| formula | symmetry | case | method | mean electron mass [electron masses] |
|---|---|---|---|---|
| Zn2Hg3Mg2Se7 | R3m | - | r2SCAN | 0.07 |
| C34H44 | P-1 | at a pressure of 4.5 GPa | HISS | 1.79 |